Simulation summary

Calculations on Ba2SiTe4 (P21/m) with r²SCAN+rVV10 yield a mean Bader basin volume (Ba) of 29.4 Å³, a mean Bader basin volume (Si) of 15.0 Å³ and a mean Bader basin volume (Te) of 46.5 Å³.
Calculations on ScNi12B6 (R-3m) with DFT-r2SCAN yield a mean Bader basin volume (Sc) of 11.7 Å³, a mean Bader basin volume (Ni) of 10.5 Å³ and a mean Bader basin volume (B) of 7.8 Å³.
With DFT-r2SCAN, we obtain for MgPd3As (C2/m) a mean Bader basin volume (Mg) of 5.5 Å³, a mean Bader basin volume (Pd) of 18.1 Å³ and a mean Bader basin volume (As) of 18.3 Å³.
With r²SCAN+rVV10, we obtain for CsK2RuCl8 (P2/m) a mean Bader basin volume (Cs) of 37.1 Å³, a mean Bader basin volume (K) of 19.5 Å³, a mean Bader basin volume (Ru) of 12.5 Å³ and a mean Bader basin volume (Cl) of 29.0 Å³.
With DFT-r2SCAN, we obtain for NbVCo (Amm2) a mean Bader basin volume (Nb) of 15.6 Å³, a mean Bader basin volume (V) of 12.0 Å³ and a mean Bader basin volume (Co) of 14.2 Å³.
With DFT-r2SCAN, we obtain for TlPt3O4 (Fm-3m) a mean Bader basin volume (Tl) of 20.8 Å³, a mean Bader basin volume (Pt) of 18.2 Å³ and a mean Bader basin volume (O) of 9.5 Å³.
With DFT-r2SCAN, we obtain for YNiIn (Pnma) a mean Bader basin volume (Y) of 16.3 Å³, a mean Bader basin volume (Ni) of 20.4 Å³ and a mean Bader basin volume (In) of 23.6 Å³.
With r²SCAN+U, we obtain for inverse spinel nickel gallate (Imma) a mean Bader basin volume (Ni) of 11.0 Å³, a mean Bader basin volume (Ga) of 6.9 Å³ and a mean Bader basin volume (O) of 11.9 Å³.
Calculations on LaSc5 (Cm) with DFT-r2SCAN yield a mean Bader basin volume (La) of 36.0 Å³ and a mean Bader basin volume (Sc) of 24.0 Å³.
Calculations on SrTa4S8 (P-1) with r²SCAN+rVV10 yield a mean Bader basin volume (Sr) of 19.6 Å³, a mean Bader basin volume (Ta) of 13.1 Å³ and a mean Bader basin volume (S) of 23.7 Å³.
With r²SCAN+rVV10, we obtain for La4PtTe3 (Cmmm) a mean Bader basin volume (La) of 24.0 Å³, a mean Bader basin volume (Pt) of 37.9 Å³ and a mean Bader basin volume (Te) of 42.2 Å³.
With r²SCAN+rVV10, we obtain for CsTlTcCl6 (P-31c) a mean Bader basin volume (Cs) of 38.2 Å³, a mean Bader basin volume (Tl) of 35.0 Å³, a mean Bader basin volume (Tc) of 12.4 Å³ and a mean Bader basin volume (Cl) of 32.7 Å³.
Calculations on BaCaAg2Sb2 (P-3m1) with r²SCAN+rVV10 yield a mean Bader basin volume (Ba) of 28.5 Å³, a mean Bader basin volume (Ca) of 14.4 Å³, a mean Bader basin volume (Ag) of 25.1 Å³ and a mean Bader basin volume (Sb) of 37.1 Å³.
Calculations on Pd3RhSe8 (R-3m) with r²SCAN+rVV10 yield a mean Bader basin volume (Pd) of 15.3 Å³, a mean Bader basin volume (Rh) of 15.1 Å³ and a mean Bader basin volume (Se) of 24.6 Å³.
With r²SCAN+rVV10, we obtain for Rb2NaLuBr6 (Fm-3m) a mean Bader basin volume (Rb) of 32.2 Å³, a mean Bader basin volume (Na) of 8.6 Å³, a mean Bader basin volume (Lu) of 13.7 Å³ and a mean Bader basin volume (Br) of 41.5 Å³.
Calculations on Ba5SrMg6 (Immm) with DFT-r2SCAN yield a mean Bader basin volume (Ba) of 36.5 Å³, a mean Bader basin volume (Sr) of 26.8 Å³ and a mean Bader basin volume (Mg) of 47.3 Å³.
With DFT-r2SCAN, we obtain for MnAl10 (Fd-3m) a mean Bader basin volume (Mn) of 21.7 Å³ and a mean Bader basin volume (Al) of 16.0 Å³.
With r²SCAN+rVV10, we obtain for TaC2H6SeCl5 (Cmc21) a mean Bader basin volume (Ta) of 11.2 Å³, a mean Bader basin volume (C) of 11.4 Å³, a mean Bader basin volume (H) of 6.3 Å³, a mean Bader basin volume (Se) of 27.5 Å³ and a mean Bader basin volume (Cl) of 30.7 Å³.
Calculations on Sr2Ni2Zn3 (C2/m) with DFT-r2SCAN yield a mean Bader basin volume (Sr) of 20.4 Å³, a mean Bader basin volume (Ni) of 19.3 Å³ and a mean Bader basin volume (Zn) of 20.1 Å³.
Calculations on Hf3Zn3N (Fd-3m) with DFT-r2SCAN yield a mean Bader basin volume (Hf) of 14.9 Å³, a mean Bader basin volume (Zn) of 16.7 Å³ and a mean Bader basin volume (N) of 11.6 Å³.
Calculations on Ca3Ni2Sn4 (C2/m) with DFT-r2SCAN yield a mean Bader basin volume (Ca) of 14.9 Å³, a mean Bader basin volume (Ni) of 18.6 Å³ and a mean Bader basin volume (Sn) of 33.1 Å³.
Calculations on La2CoInO6 (P21/c) with r²SCAN+U yield a mean Bader basin volume (La) of 17.6 Å³, a mean Bader basin volume (Co) of 7.3 Å³, a mean Bader basin volume (In) of 10.7 Å³ and a mean Bader basin volume (O) of 12.0 Å³.
Calculations on Ni2IrSb6 (P-31m) with DFT-r2SCAN yield a mean Bader basin volume (Ni) of 13.8 Å³, a mean Bader basin volume (Ir) of 23.0 Å³ and a mean Bader basin volume (Sb) of 23.9 Å³.
With r²SCAN+rVV10, we obtain for PdGa2I8 (C2/m) a mean Bader basin volume (Pd) of 20.2 Å³, a mean Bader basin volume (Ga) of 15.6 Å³ and a mean Bader basin volume (I) of 46.9 Å³.
Calculations on Ca6GaAl (I4/mmm) with DFT-r2SCAN yield a mean Bader basin volume (Ca) of 28.4 Å³, a mean Bader basin volume (Ga) of 48.2 Å³ and a mean Bader basin volume (Al) of 51.3 Å³.
Calculations on Hg2(HF2)F3 (Cmcm) with DFT-r2SCAN yield a mean Bader basin volume (Hg) of 19.5 Å³, a mean Bader basin volume (H) of 0.9 Å³ and a mean Bader basin volume (F) of 16.2 Å³.
Calculations on Hf6CoGa2 (P-62m) with DFT-r2SCAN yield a mean Bader basin volume (Hf) of 17.6 Å³, a mean Bader basin volume (Co) of 20.0 Å³ and a mean Bader basin volume (Ga) of 23.1 Å³.
With DFT-r2SCAN, we obtain for Zr3Al (Pmmn) a mean Bader basin volume (Zr) of 20.4 Å³ and a mean Bader basin volume (Al) of 23.8 Å³.
Calculations on CdSnCl4 (P2/m) with r²SCAN+rVV10 yield a mean Bader basin volume (Cd) of 16.2 Å³, a mean Bader basin volume (Sn) of 22.6 Å³ and a mean Bader basin volume (Cl) of 30.7 Å³.
With DFT-r2SCAN, we obtain for MgRhPtGa (F-43m) a mean Bader basin volume (Mg) of 4.8 Å³, a mean Bader basin volume (Rh) of 18.8 Å³, a mean Bader basin volume (Pt) of 22.1 Å³ and a mean Bader basin volume (Ga) of 11.6 Å³.
With r²SCAN+rVV10, we obtain for CsRaPSe4 (P21/m) a mean Bader basin volume (Cs) of 39.6 Å³, a mean Bader basin volume (Ra) of 31.2 Å³, a mean Bader basin volume (P) of 14.6 Å³ and a mean Bader basin volume (Se) of 37.7 Å³.
With r²SCAN+rVV10, we obtain for Na2Ga3Sb3 (Pnma) a mean Bader basin volume (Na) of 10.3 Å³, a mean Bader basin volume (Ga) of 21.0 Å³ and a mean Bader basin volume (Sb) of 41.1 Å³.